{"formula": "Si(100)-(2×1):H with one H bonded to each Si of every dimer", "case": "band of the Si-H stretch of SiH bonded to three Si (one mode per cell) at the reacting site before the step Si-H* + BCl3 → Si-BCl2* + HCl, cell area 1.2 nm²", "xc": "DFT-PBEsol", "remark": "not checked against measurements", "out-of-plane IR intensity per cell [km/mol]": 13}
{"formula": "amorphous SiO₂ surface carrying 4.1 × 10¹⁴ OH/cm²", "case": "band of the wag of CH2 bonded to two C (one mode per cell) at the reacting site after the step O-H* + Si(nPr)(OMe)3 → O-Si(nPr)(OMe)2* + MeOH, cell area 1.5 nm²", "xc": "rev-vdW-DF2", "remark": "not checked against measurements; one small patch, and a learned potential made the glass; the product may have lower forms", "out-of-plane IR intensity per cell [km/mol]": 3.0}
{"formula": "hydroxylated α-Al2O3(0001), with 15.3 bridging OH per nm²", "case": "band of the rock of CH3 bonded to Si (mixed with the bend of OH bonded to two Al; the 2nd highest in wavenumber of 3 such; 2 modes per cell) at the reacting site after the step O-H* + SiMe3Cl → O-SiMe3* + HCl, 1.4 nm² cell", "xc": "DFT-PBEsol", "remark": "not checked against measurements; the product may have lower forms; rough, from few k-points", "total in-plane IR intensity per cell (both components added) [km/mol]": 200}
{"formula": "AlN(101̄0) surface with each top-layer Al capped by one NH₂ and each top-layer N by one H", "case": "band of the symmetric N-H stretch of weakly hydrogen-bonded NH2 bonded to Al (3 modes per cell) at the reacting site before the step N-H* + Hf(NEtMe)4 → N-Hf(NEtMe)3* + HNEtMe, cell area 0.9 nm²", "xc": "r²SCAN+rVV10", "remark": "not checked against measurements", "out-of-plane IR intensity per cell [km/mol]": 0.6}
{"formula": "β-Si₃N₄(0001) with 6.0 NH₂/nm² and 6.0 NH/nm²", "case": "band of the C-H stretch of CH3 bonded to N (mixed with the symmetric C-H stretch of CH3 bonded to N; the 3rd highest in wavenumber of 3 such; 2 modes per cell) at the reacting site after the step N-H* + HfCp(NMe2)3 → N-Hf(C5H5)(NMe2)2* + HNMe2, cell area 1.5 nm²", "xc": "DFT-PBEsol", "remark": "not checked against measurements; the product may have lower forms", "out-of-plane IR intensity per cell [km/mol]": 40}